Within r²SCAN, a neutral hydrogen interstitial in tetragonal TiZn2O4 (periodic cell with 28 atoms) is found to have a maximum host-atom displacement Δr_max of 0.318 Å.